DFT results

LAK ΔSCF on r2SCAN geometries gives an O atom (bonded to 4 Hf at 2.09 to 2.58 Å; 2.4 Å from the defect's centre; 4.0 Å into the amorphous HfO2 from the electrode's outer plane) at an O vacancy (4.5 Å into the amorphous HfO2 from the electrode's outer plane) in a stack of amorphous HfO2/amorphous SiO2 stack sandwiched between TiN(001) electrodes with 1.7 additional oxygen atoms/nm² (remark: atoms' shifts narrowly missed their lab check; one small model of the interface; a lower structure may be missing; the oxide's binding energies are probably too high) an O 1s BE (vs. EF, calibrated to one measured line) of 531.30 eV. r2SCAN meta-GGA gives the C11b WSi2(110) / 15.5 O atoms per nm² / C11b WSi2(110) junction (listed from the bottom up, close-packed rows parallel) (remark: this method missed its lab check; an idealized interface; the parted faces rebuild; a lower structure may exist) a W_sep at the weakest cut of 1.75 J/m^2. LAK on r2SCAN geometries gives an O atom (of a hydroxyl; neighbours Ga at 1.98 Å (which has 5 O), Ga at 2.04 Å (5 O), In at 2.44 Å (5 O); H at 1.001 Å; 1.0 Å from the defect) at interstitial H (charge -1; as a hydroxyl; nearest metals Ga at 2.4 Å, Ga at 2.5 Å, Ga at 2.5 Å, Ga at 2.8 Å and In at 2.9 Å) in amorphous InGaO_x (In/Ga = 1/1) (remark: such values missed their lab check; a learned potential made the glass; it may ionize in a larger cell; metals trap two of the electrons, and in HSE06 such forms are almost never as stable as charge +1; includes a lasting rearrangement of the glass) a ¹⁷O quadrupolar coupling constant C_Q of -4.36 MHz and an EFG asymmetry parameter η of 0.12. optB88-vdW//r2SCAN+rVV10 gives the reaction O-H* + MoO2Cl2 → O-MoO2Cl* + HCl at a full inhibitor layer of hexamethyldisilazane (bound by SiMe3(NHSiMe3) + H* → SiC3H9* + SiC3H11N; 2.8 per nm²) on amorphous SiO2 with 4.1 OH per nm² (1.45 nm² cell) (remark: not checked against measurements; one patch of a glass that a learned potential made; the slab has a lower form) a TS energy relative to separated reactants of 0.72 eV, an activation barrier from the adsorbed state of 1.26 eV, an energy change of reaction from isolated reactants to adsorbed products of 0.07 eV and a reaction energy from the separated reactants to the separated products of 0.28 eV. scalar-relativistic CCSD(T) gives a single gas-phase pair of neutral Ga and In atoms (lowest electronic state found, head-on collision, vs. center-of-mass energy) (remark: not checked against measurements) a closest-approach distance at 1 eV of 2.005 Å, a closest-approach distance at 3 eV of 1.863 Å, a closest-approach distance at 10 eV of 1.631 Å, a closest-approach distance at 30 eV of 1.383 Å, a closest-approach distance at 100 eV of 1.116 Å and a closest-approach distance at 300 eV of 0.884 Å. ωB97X-D3(BJ) gives the silyl-transfer reaction Ni(CH2CHCH2)2 + Si2H6 → Ni(CH2CHCH2)(SiH3) + SiH3CH2CHCH2 in the gas phase a reacting Ni-C bond length in reactant 1 of 1.97 Å, a MBO of the reacting Ni–C bond in reactant 1 of 1.75, a Ni partial charge in the first reactant (Hirshfeld scheme) of 0.10 e, a length of the reacting Si–Si bond in the second reactant of 2.33 Å, an order of the reacting silicon-silicon bond in the second reactant from Mayer analysis of 0.95 and a Hirshfeld charge of the reacting Si atom in the second reactant of 0.2 e. HSE06 ΔSCF on r2SCAN geometries gives Al on the Sn site in rutile SnO2 (space group P42/mnm) (charge -1, atom: O with 1 Al at 1.95 Å and 2 Sn at 2.04 to 2.06 Å, 2.0 Å from the defect) (remark: such values missed their lab check) a binding-energy shift of the O 1s photoemission peak from its position in the defect-free material of -0.75 eV. transition-state theory on optB88-vdW//r2SCAN+rVV10 gives the reaction [C2H5O]* + Ru(chd)(CO)3 → [C2H5O]Ru(chd)(CO)2* + CO (Ru(chd)(CO)3 = tricarbonyl(1,3-cyclohexadiene)ruthenium) at a full inhibitor layer of ethanol (bound by EtOH → C2H5O* + ½ H2; 5.7 per nm²), less one molecule per cell, on bare ruthenium(0001) (A = 1.57 nm², P = 10 Pa) (remark: not checked against measurements; from a constrained structure, not a true saddle; the top may be a constrained point on the way into the layer; with estimated vibrations) a log10 of the first-order rate constant for reaction of the adsorbed species, in s⁻¹, at 250 °C of 1.7. RPBE//rev-vdW-DF2 gives the splitting of adsorbed SiH3N(C(CH3)(NCH3))(CH3) into surface-bound SiH3 and N,N'-dimethylacetamidinate fragments on the NiSi(111) face terminated by both nickel and silicon (Me-amd: N,N'-dimethylacetamidinate) (remark: not checked against measurements) a reaction energy with each species adsorbed separately of -0.95 eV. GGA-PBEsol gives a rutile cell of 16 TiO2 formula units with 2 Ti replaced with Al and 1 O atom removed (lowest arrangement found, (101) film strained 50% of the way to the lattice of SnO2, space group P1, the ideal rutile cell's axes, single domain at 0 K and fixed strain) (remark: the same calculation in r2SCAN+rVV10 missed its lab check; the rutile cell can't hold a distortion that may lower it; for one orientation of the dopants; seems to include a switch that may be irreversible; the cell is polar, so this may be a frozen ferroelectric's response; r2SCAN+rVV10 missed a lab check of how strain shifts anatase's soft mode; undoped rutile TiO2 comes out much too soft) a through-thickness polarization induced by a 1 MV/cm field (polarity with the stronger response) of 33.20 μC/cm² and a dielectric energy storage density under 1 MV/cm perpendicular to the film for the softer field sign of 4.84 J/cm³. RPBE ΔSCF on r2SCAN+rVV10 geometries gives a surface Ni atom (bonded to H, 6 Al and 4 Ni; 0.2 Å below the adsorbate-free surface's top heavy atom; one of 3 alike) beside reacted trisilylamine (split into H7NSi3 (on Al and Ni) and 2 × H (on Ni)) on NiAl(110) (clean surface) (at a coverage of 1.08/nm²) (remark: its lab check passed, but had no case like this; other products may be lower) a Ni 2p3/2 BE (vs. EF, one-point calibration to experiment) of 852.81 eV and a Ni 2p3/2 BE shift from the substrate signal of -0.06 eV. transition-state theory on PBE0-D3(BJ) gives the gas-phase reaction SnH3(NHMe) → SnH2 + MeNH2 (remark: not checked against measurements) a log10 of the high-pressure-limit rate constant in s⁻¹ at 200 °C of -7.2, a log10 of the high-pressure-limit rate constant in s⁻¹ at 300 °C of -3.6 and a log10 of the high-pressure-limit rate constant in s⁻¹ at 400 °C of -1.1. LAK with a full core hole on r2SCAN geometries predicts that an O atom (neighbours In at 2.11 Å (which has 5 O), In at 2.14 Å (6 O), In at 2.17 Å (5 O), In at 2.23 Å (5 O)) in low-density amorphous structure of InGaZnO4 at 4.75 grams per cubic centimetre (quenched structure 3 without defects, reorganized into a lower-energy form, spectrum broadened by 1 eV, energy scale aligned using the measured ZnO peak) (remark: not checked against measurements; a learned potential made the glass) has a peak absorption cross section at the oxygen K edge (1st peak out of 2) of 0.85 Mb and a maximum cross-section σ_max of O K-edge absorption peak 2 of 2 of 0.83 Mb. HSE06 hybrid DFT predicts that ZrBi2 (space group Pnnm) (r2SCAN structure, axes c < a < b) (remark: without dispersion, so weakly bound layers or chains may lie too far apart) has an a-axis ρ₀λ figure of merit in the constant-mean-free-path approximation of 145 ×10⁻¹⁶ Ω m², a product of bulk resistivity and electron mean free path for current along b, with constant mean free path of 65.1 ×10⁻¹⁶ Ω m², a c-axis ρ₀λ figure of merit in the constant-mean-free-path approximation of 82.7 ×10⁻¹⁶ Ω m² and a product of bulk resistivity and electron mean free path ρ0λ (constant λ, conductivity averaged over directions) of 87.4 ×10⁻¹⁶ Ω m². rev-vdW-DF2 predicts that the CCN* → CN* + C* step on the Al-terminated (001) facet of θ-CuAl2 (remark: this method missed its lab check; the surface itself rearranges) has an Ea from the adsorbed reactant of 1.97 eV. rev-vdW-DF2 predicts that an adlayer of atomic C on Al-terminated γ-TiAl(110) (1.37 nm² cell) (remark: not checked against measurements; the surface itself rearranges; lies above a mixture of thinner and denser layers in rev-vdW-DF2) has a mean formation energy per adsorbate at 4.4 per nm², against CH4(g) and H2(g) of 1.39 eV and a mean formation energy per adsorbate at 6.6 per nm², against CH4(g) and H2(g) of 1.38 eV. r2SCAN+rVV10 gives wurtzite ZnO alloyed with Li and In at 16.7% and 16.7% of the cation sites, respectively (cell and ions relaxed to zero stress, one Zn32Li8In8O48 SQS cell, single ferroelectric domain) (remark: not checked against measurements) a stress-form piezoelectric constant (e33) of 2.22 C m⁻², a stress-form piezoelectric constant (e31) of -0.76 C m⁻², a stress-form piezoelectric constant (e15) of -0.56 C m⁻² and a clamped-film piezoelectric coefficient e31,f of -2.42 C m⁻². r2SCAN meta-GGA predicts that vacant O site near the boundary between non-crystalline HfO2 and non-crystalline In2O3 (1.6 Å into the amorphous In2O3 from interface 2, total charge +1, reaction: H in the O vacancy → the vacancy + H on a nearby anion) (remark: one path at one site in one model; may include a change elsewhere in the stack; the products have a lower arrangement; not checked against measurements) has an ETS − EFS of 0.61 eV and a reaction energy, ΔE of 0.52 eV. ωB97M-V//ωB97X-D3(BJ) predicts that the gas-phase dissociation PH2(OSiMe3)⁻ → PH(OSiMe3)⁻ + H (remark: not checked against measurements; the ion is at best metastable) has a dissociation energy at 0 K of 1.77 eV. HSE06 on r2SCAN geometries gives a Zn atom (bonded to 3 O and 1 H; to 4 O without the defect; 1.72 Å from the defect) at an O vacancy holding one H (charge +1; as H on metal; the missing O was bonded to 1 In, 1 Ga and 2 Zn; nearest metals Zn at 2.0 Å, Zn at 2.0 Å, In at 2.5 Å, Ga at 2.9 Å and Ga at 3.2 Å) in amorphous In-Ga-Zn oxide (In:Ga:Zn = 3:1:2) (remark: such values missed their lab check; a learned potential made the glass) a C_Q(⁶⁷Zn) of -18.3 MHz. r2SCAN meta-GGA predicts that a near-interfacial (V_O + 2 F) defect in the a-Al2O3/bixbyite In2O3(001) heterostructure (depth into In2O3 (bixbyite) from interface 1: 4.7 Å) (remark: one site in one model; not checked against measurements) has an EB (positive = exothermic binding) from 2 atomic F, same charge 0 on both sides of the reaction of 9.81 eV, a binding energy (positive if bound) relative to 2 free F atoms (Fermi level at the VBM of bixbyite In2O3) of 6.14 eV, a binding energy (positive if bound) relative to 2 free F atoms (Fermi level at mid-gap of bixbyite In2O3) of 7.80 eV and a binding energy (positive if bound) relative to 2 free F atoms (Fermi level at the CBM of bixbyite In2O3) of 9.47 eV. r2SCAN with HSE06 band edges gives interstitial Cr in cubic BAs (space group F-43m) (in the growth that favours it most, with chemical potentials relative to the elements of -0.83 eV for Cr) (remark: a lower state may be missing; not checked against measurements) an E_f(q = +2, EF = E_VBM) of 4.17 eV, an E_f(q = +1, EF = E_VBM) of 4.29 eV, an E_f(q = 0, EF = E_VBM) of 4.94 eV, an E_f(q = -1, EF = E_VBM) of 6.84 eV, an E_f(q = -2, EF = E_VBM) of 9.32 eV and a formation energy with the Fermi level at midgap of 4.94 eV. LAK on r2SCAN geometries predicts that W-doped InGaZnO4 (R3m, 11.1% of In sites substituted, 1.4×10²¹ cm⁻³) (Ga and Zn ordered into separate layers, periodic C1h impurity centers in the neutral charge state, lattice vectors from r2SCAN before doping, SOC off) (remark: the same calculation in HSE06 missed its lab check; the mass is rough, as the band is strongly mixed; dopant states pin the Fermi level, so the carrier count is an estimate) has an optical (conductivity) effective mass of electrons of 0.401 m₀ and an unscreened plasma frequency of 1.28 eV. binary-encounter-Bethe (BEB) theory on Hartree-Fock orbitals with an ωB97M-V threshold predicts that gaseous POCl (name: chlorooxophosphorus) (remark: not checked against measurements) has a rate coefficient for ionization by electron impact (Maxwell–Boltzmann distribution, k_BT_e = 2 eV) of 8.8e-17 m³/s, a rate coefficient for ionization by electron impact (Maxwell–Boltzmann distribution, k_BT_e = 3 eV) of 9.3e-16 m³/s, a rate coefficient for ionization by electron impact (Maxwell–Boltzmann distribution, k_BT_e = 5 eV) of 7.4e-15 m³/s and a rate coefficient for ionization by electron impact (Maxwell–Boltzmann distribution, k_BT_e = 10 eV) of 4.3e-14 m³/s. rev-vdW-DF2//r2SCAN+rVV10 predicts that the reaction Et2S → C2H5S* + C2H5* (Et2S = diethyl sulfide) on bare W(110) (1.13 nm² cell) (remark: not checked against measurements) has an energy change of reaction from isolated reactants to adsorbed products of -3.23 eV. r2SCAN with HSE06 band edges gives Pb on the C site in zinc blende SiC (growth conditions chosen to minimise the dopant's formation energy, chemical potentials of 0 eV (Pb) and -0.59 eV (C) referenced to the elements) (remark: not converged with the cell's size; the defect may not keep this charge in a larger cell; not checked against measurements) an E_f(q = -1, EF = E_VBM) of 12.08 eV. GGA-PBEsol predicts that cerium-doped Pca2_1 ZrO2 (6.25% of cation sites) with the dopants filling neighbouring cation planes perpendicular to the polar c axis successively (Zr30Ce2O64 supercell, zero stress) has an average low-frequency dielectric constant at constant strain of 28.0, a κ along the long axis a (static, fixed strain) of 23.7, a clamped static relative permittivity along b of 30.0 and a clamped static relative permittivity along the polar axis c of 30.4. ωB97M(2)//PBE0-D3(BJ) gives the gas-phase reaction SiMe3(OtBu) → SiMe2(OtBu) + Me a bond strength as the dissociation enthalpy at T = 298 K of 393.8 kJ mol⁻¹. ωB97M-V//ωB97X-D3(BJ) predicts that gaseous Ni(OAc) (name: (acetato)nickel) (remark: not checked against measurements; the double hybrid and the other functionals disagree) has an electron affinity (vertical) of 0.64 eV. ωB97M-V/SMD//B3LYP-D4 predicts that the intermediate in the aqueous cleavage of the Si-Ge bond of SiH-Ge at a corner of a ten-atom cage cut from silicon and capped with H, as on a (111) face, with Si elsewhere (a cluster model of SiGe) by OH⁻ (3 further explicit waters, etchant at 1 mol/L, direct path with no adduct; at this point: with the bond broken and a new group on the center) has a Si-Ge Wiberg bond order (bond to the leaving group) of 0.23, a q_IAO(central Si) of 0.62 e, an IAO charge q(Ge) of the leaving atom of -0.33 e and a Wiberg bond index of the newly formed Si–O bond of 0.62. optB88-vdW//rev-vdW-DF2 gives the decomposition of surface-bound CH2C(O)CHC(CH)O to surface-bound CH2C(O)CHC(C)O and hydrogen adatom on Mo(111) (remark: the same calculation in rev-vdW-DF2 missed its lab check) an Ea from the adsorbed reactant of 0.46 eV. harmonic transition-state theory on RPBE//rev-vdW-DF2 predicts that the reaction CCCCC* → CCCC* + C* on Si-terminated C54-TiSi2(111) (remark: the surface itself rearranges; the barrier may be too low, as DFT didn't follow the whole path) has a log10 of the forward rate constant in s⁻¹ at 200 °C of -2.5, a log10 of the forward rate constant in s⁻¹ at 300 °C of 0.2, a log10 of the forward rate constant in s⁻¹ at 400 °C of 2.2 and a log10 kb (s⁻¹ per site, unit coverages) at 300 °C of 3.8.